Computed values

r²SCAN+rVV10 predicts that Tl2Ag2USe4 [C2/m] has a field gradient Vzz (Tl) of 3.33 ×10²¹ V/m², a field gradient's asymmetry (Tl) of 0.98, a field gradient Vzz (Ag) of -1.45 ×10²¹ V/m² and a field gradient's asymmetry (Ag) of 0.40.
DFT-r2SCAN predicts that F4 In2 Mg1 [I4/mmm, no. 139] has a field gradient Vzz (Mg) of -0.39 ×10²¹ V/m², a field gradient's asymmetry (Mg) of 0.00, a quadrupole coupling size (Mg) of 1.86 MHz, a highest NQR line (Mg) of 0.557 MHz, a field gradient Vzz (In) of 2.08 ×10²¹ V/m² and a field gradient's asymmetry (In) of 0.00.
r²SCAN+U predicts that Fe1 In2 O8 Te1 [Cmmm, no. 65] has a field gradient Vzz (Te) of 3.59 ×10²¹ V/m² and a field gradient's asymmetry (Te) of 0.60.
r²SCAN+rVV10 gives Mn1 S6 Ti2 [C2/m, no. 12] a field gradient Vzz (Mn) of -1.59 ×10²¹ V/m², a field gradient's asymmetry (Mn) of 0.80, a quadrupole coupling size (Mn) of 12.7 MHz, a highest NQR line (Mn) of 3.46 MHz, a field gradient Vzz (Ti) of -1.50 ×10²¹ V/m² and a field gradient's asymmetry (Ti) of 0.17.
r²SCAN+rVV10 predicts that KRuP [P4/nmm] has a field gradient Vzz (K) of -1.00 ×10²¹ V/m², a field gradient's asymmetry (K) of 0.00, a quadrupole coupling size (K) of 1.45 MHz, a highest NQR line (K) of 0.727 MHz, a field gradient Vzz (Ru) of 6.93 ×10²¹ V/m² and a field gradient's asymmetry (Ru) of 0.00.
DFT-r2SCAN gives VFeRhIr [I-4m2] a field gradient Vzz (Rh) of 6.30 ×10²¹ V/m² and a field gradient's asymmetry (Rh) of 0.00.
DFT-r2SCAN gives Ir3 Nb1 O12 Rb2 [C2, no. 5] a field gradient Vzz (Rb) of 0.64 ×10²¹ V/m², a field gradient's asymmetry (Rb) of 0.23, a quadrupole coupling size (Rb) of 2.08 MHz, a highest NQR line (Rb) of 1.05 MHz, a field gradient Vzz (Nb) of -4.12 ×10²¹ V/m² and a field gradient's asymmetry (Nb) of 0.44.
DFT-r2SCAN gives CaZnPb [P63/mmc] a field gradient Vzz (Ca) of 0.21 ×10²¹ V/m², a field gradient's asymmetry (Ca) of 0.00, a quadrupole coupling size (Ca) of 0.204 MHz, a highest NQR line (Ca) of 0.044 MHz, a field gradient Vzz (Zn) of 7.82 ×10²¹ V/m² and a field gradient's asymmetry (Zn) of 0.00.
DFT-r2SCAN predicts that Cl1 Dy1 O3 Ti1 [C2/m, no. 12] has a field gradient Vzz (Ti) of 3.41 ×10²¹ V/m², a field gradient's asymmetry (Ti) of 0.71, a quadrupole coupling size (Ti) of 20.4 MHz, a highest NQR line (Ti) of 4.14 MHz, a field gradient Vzz (Cl) of 0.92 ×10²¹ V/m² and a field gradient's asymmetry (Cl) of 0.79.
DFT-r2SCAN predicts that Au1 Pt2 Rh1 [P4/mmm, no. 123] has a field gradient Vzz (Rh) of -3.24 ×10²¹ V/m² and a field gradient's asymmetry (Rh) of 0.00.
DFT-r2SCAN gives PaTcO5 [C2/c] a field gradient Vzz (Tc) of -1.86 ×10²¹ V/m², a field gradient's asymmetry (Tc) of 0.89, a quadrupole coupling size (Tc) of 5.82 MHz and a highest NQR line (Tc) of 0.904 MHz.
DFT-r2SCAN gives Ba1 Ga1 Pd2 Sb1 [P4/nmm, no. 129] a field gradient Vzz (Ba) of -3.12 ×10²¹ V/m², a field gradient's asymmetry (Ba) of 0.00, a quadrupole coupling size (Ba) of 17.8 MHz, a highest NQR line (Ba) of 8.90 MHz, a field gradient Vzz (Ga) of 7.54 ×10²¹ V/m² and a field gradient's asymmetry (Ga) of 0.00.
r²SCAN+U gives Cu1 Ir1 O5 Sr1 [C2/c, no. 15] a field gradient Vzz (Sr) of 9.45 ×10²¹ V/m², a field gradient's asymmetry (Sr) of 0.16, a quadrupole coupling size (Sr) of 69.7 MHz, a highest NQR line (Sr) of 11.6 MHz, a field gradient Vzz (Cu) of -16.4 ×10²¹ V/m² and a field gradient's asymmetry (Cu) of 0.04.
DFT-r2SCAN gives Ge1 Nb1 Y1 [I4/mmm, no. 139] a field gradient Vzz (Ge) of -0.65 ×10²¹ V/m², a field gradient's asymmetry (Ge) of 0.00, a quadrupole coupling size (Ge) of 3.08 MHz and a highest NQR line (Ge) of 0.513 MHz.
DFT-r2SCAN predicts that Al1 Ir1 Sc4 [F-43m, no. 216] has a field gradient Vzz (Al) of 1.37 ×10²¹ V/m², a field gradient's asymmetry (Al) of 0.00, a quadrupole coupling size (Al) of 4.86 MHz and a highest NQR line (Al) of 1.46 MHz.
DFT-r2SCAN predicts that Ni2 Ta1 Zn1 [P4/mmm, no. 123] has a field gradient Vzz (Ta) of -4.07 ×10²¹ V/m², a field gradient's asymmetry (Ta) of 0.00, a quadrupole coupling size (Ta) of 312 MHz, a highest NQR line (Ta) of 66.9 MHz, a field gradient Vzz (Ni) of -1.05 ×10²¹ V/m² and a field gradient's asymmetry (Ni) of 0.00.
DFT-r2SCAN predicts that Cu4 La1 Rh2 [I4/mmm, no. 139] has a field gradient Vzz (La) of -0.29 ×10²¹ V/m², a field gradient's asymmetry (La) of 0.00, a quadrupole coupling size (La) of 1.46 MHz, a highest NQR line (La) of 0.314 MHz, a field gradient Vzz (Rh) of 3.32 ×10²¹ V/m² and a field gradient's asymmetry (Rh) of 0.00.
DFT-r2SCAN predicts that Ag3 Ba2 In1 Sn4 [P-4m2, no. 115] has a field gradient Vzz (Ba) of 3.91 ×10²¹ V/m², a field gradient's asymmetry (Ba) of 0.80, a quadrupole coupling size (Ba) of 22.3 MHz, a highest NQR line (Ba) of 12.3 MHz, a field gradient Vzz (In) of -6.35 ×10²¹ V/m² and a field gradient's asymmetry (In) of 0.00.
DFT-r2SCAN predicts that Ba1 O24 Sr7 Ti8 [Pm-3m, no. 221] has a field gradient Vzz (Ba) of 0.00 ×10²¹ V/m², a field gradient Vzz (Ti) of 0.24 ×10²¹ V/m², a field gradient's asymmetry (Ti) of 0.00, a quadrupole coupling size (Ti) of 1.46 MHz and a highest NQR line (Ti) of 0.313 MHz.
r²SCAN+rVV10 gives Cs1 Eu2 Rb1 Sb2 [P4mm, no. 99] a field gradient Vzz (Cs) of 0.74 ×10²¹ V/m², a field gradient's asymmetry (Cs) of 0.00, a quadrupole coupling size (Cs) of 0.061 MHz, a highest NQR line (Cs) of 0.013 MHz, a field gradient Vzz (Rb) of -0.59 ×10²¹ V/m² and a field gradient's asymmetry (Rb) of 0.00.
r²SCAN+rVV10 gives Rb3 Te8 Y3 Zr1 [R-3m, no. 166] a field gradient Vzz (Rb) of -3.74 ×10²¹ V/m², a field gradient's asymmetry (Rb) of 0.35, a quadrupole coupling size (Rb) of 12.1 MHz, a highest NQR line (Rb) of 6.16 MHz, a field gradient Vzz (Y) of -0.86 ×10²¹ V/m² and a field gradient's asymmetry (Y) of 0.12.
r²SCAN+rVV10 gives Bi6 Mn1 Te10 [R-3m, no. 166] a field gradient Vzz (Mn) of 0.59 ×10²¹ V/m², a field gradient's asymmetry (Mn) of 0.00, a quadrupole coupling size (Mn) of 4.67 MHz and a highest NQR line (Mn) of 1.40 MHz.
DFT-r2SCAN gives HoAgPb [P63mc] a field gradient Vzz (Ag) of 0.68 ×10²¹ V/m², a field gradient's asymmetry (Ag) of 0.00, a field gradient Vzz (Pb) of 11.9 ×10²¹ V/m² and a field gradient's asymmetry (Pb) of 0.00.
DFT-r2SCAN gives Ba1 Cu4 Sb2 [R-3m, no. 166] a field gradient Vzz (Ba) of -5.76 ×10²¹ V/m², a field gradient's asymmetry (Ba) of 0.00, a quadrupole coupling size (Ba) of 32.9 MHz, a highest NQR line (Ba) of 16.4 MHz, a field gradient Vzz (Sb) of -1.68 ×10²¹ V/m² and a field gradient's asymmetry (Sb) of 0.00.
DFT-r2SCAN predicts that Sr2Cu2TeSeF2 [P4mm] has a field gradient Vzz (Cu) of 0.59 ×10²¹ V/m², a field gradient's asymmetry (Cu) of 0.39, a quadrupole coupling size (Cu) of 3.15 MHz, a highest NQR line (Cu) of 1.61 MHz, a field gradient Vzz (Te) of 7.82 ×10²¹ V/m² and a field gradient's asymmetry (Te) of 0.00.
DFT-r2SCAN gives SrRhZnIn [R3m] a field gradient Vzz (Sr) of -5.85 ×10²¹ V/m², a field gradient's asymmetry (Sr) of 0.00, a quadrupole coupling size (Sr) of 43.1 MHz, a highest NQR line (Sr) of 7.19 MHz, a field gradient Vzz (Rh) of 2.37 ×10²¹ V/m² and a field gradient's asymmetry (Rh) of 0.00.
DFT-r2SCAN gives BaPdAg2In4 [R-3m] a field gradient Vzz (Ba) of -0.36 ×10²¹ V/m², a field gradient's asymmetry (Ba) of 0.00, a quadrupole coupling size (Ba) of 2.06 MHz, a highest NQR line (Ba) of 1.03 MHz, a field gradient Vzz (Pd) of -1.67 ×10²¹ V/m² and a field gradient's asymmetry (Pd) of 0.00.
DFT-r2SCAN predicts that Al1 Ge2 La1 O7 [P2_1/c, no. 14] has a field gradient Vzz (La) of 2.96 ×10²¹ V/m², a field gradient's asymmetry (La) of 0.29, a quadrupole coupling size (La) of 14.8 MHz, a highest NQR line (La) of 3.14 MHz, a field gradient Vzz (Al) of -1.52 ×10²¹ V/m² and a field gradient's asymmetry (Al) of 0.44.
r²SCAN+rVV10 predicts that ordered Cs0.5Rb1.5O [Pn-3m, no. 224] has a field gradient Vzz (Cs) of 0.00 ×10²¹ V/m², a field gradient Vzz (Rb) of -0.56 ×10²¹ V/m², a field gradient's asymmetry (Rb) of 0.00, a quadrupole coupling size (Rb) of 1.79 MHz, a highest NQR line (Rb) of 0.897 MHz and a field gradient Vzz (O) of -1.36 ×10²¹ V/m².
r²SCAN+rVV10 gives Au3 Cl1 Cs6 H2 [C2/m, no. 12] a field gradient Vzz (H) of -0.014 ×10²¹ V/m², a field gradient's asymmetry (H) of 0.68, a quadrupole coupling size (H) of 0.0010 MHz, a highest NQR line (H) of 0.0009 MHz, a field gradient Vzz (Cl) of 0.42 ×10²¹ V/m² and a field gradient's asymmetry (Cl) of 0.70.
DFT-r2SCAN gives B2 Cu1 O16 S4 [P-1, no. 2] a field gradient Vzz (Cu) of -18.7 ×10²¹ V/m², a field gradient's asymmetry (Cu) of 0.23, a quadrupole coupling size (Cu) of 99.3 MHz, a highest NQR line (Cu) of 50.1 MHz, a field gradient Vzz (B) of 0.29 ×10²¹ V/m² and a field gradient's asymmetry (B) of 0.18.
DFT-r2SCAN predicts that P3 Pd4 Y2 [I-4m2, no. 119] has a field gradient Vzz (Y) of 1.61 ×10²¹ V/m² and a field gradient's asymmetry (Y) of 0.48.